Simulation summary

We ran PBE+D3(BJ) on TaSnS4 [P-3m1] and found that its density of electronic states g(E) within roughly 0.4 eV on either side of the Fermi level is 0.276 states/eV per atom. We ran r2SCAN meta-GGA on the CuPt-ordered GaInP2(11-20) surface [R3m] (slab thickness = 10.0 Å) and found that its electron affinity χ is 4.1 eV. We ran DFT (PBE) on the (11-20) surface of SnGeSeTe [R3m] (8.3 Å film) and found that its E_vac − E_VBM is 4.6 eV. When N substituting for O (4-fold site) in CsGaRe2O6 [P4/mmm] (16.7% N) is calculated with DFT (PBEsol), the lattice parameter a is 5.931 Å, the lattice constant c is 3.796 Å, the average distance from the impurity site to the 2 nearest atoms is 1.898 Å and the relative change in volume per atom is 0.181 %. When Al3AsInP2Sb [Pm] is calculated with DFT (PBEsol), the cell volume per atom is 24 Å³ per atom. We ran HSE06@PBE on a 2D form of Ga2SSe [R3m] (3 layers thick) (remark: doubtful) and found that its electron affinity χ is 3.4 eV. When GaInO3 [Cm] is calculated with DFT (PBEsol), the enthalpy of formation is -1.7 eV atom⁻¹. When a (001) slab of lithium nitride hydride (Li4NH) [I4_1/a] (slab thickness = 9.8 Å) is calculated with PBE0@PBE, the calculated VBM–CBM gap is 2.6 eV. We ran r2SCAN meta-GGA on a neutral missing N atom (site 2 of 2) in orthorhombic magnesium silicon nitride [Pna2_1] (cell size N_atoms = 32) and found that its net μ_spin per cell is 1 μB and its maximum local spin moment is 0.155 μB. When a 2D form of MoS4W [Cm] (2 layers thick) is calculated with PBE0@PBE (remark: doubtful), the E_vac − E_VBM is 5.9 eV. We ran HSE06 hybrid DFT on HfZrTi2O8 [Cm] and found that its calculated VBM–CBM gap is 4.3 eV. We ran PBE+D3(BJ) on BiSb3Te6 [P1] and found that its lattice parameter a is 4.300 Å, its unit cell dimension b is 7.457 Å and its lattice constant c is 10.29 Å.